Q: What does r2SCAN on HSE06 geometries give for a defect pair of the hydrogen interstitial and the hydrogen interstitial in sapphire (Al2O3) (charge -1, spin 1/2, about C1 symmetry, nucleus: H with 2 Al at 1.65 Å, part of the defect, 5.11 Å from the atom with the most spin) (remark: this charge is never the stable one)?
A: The isotropic ¹H hyperfine coupling a is 0.18 MHz, the axial ¹H hyperfine coupling b (A∥ = a + 2b) is 0.56 MHz and the net spin on the atom (in its Voronoi cell) is 0.000 electrons.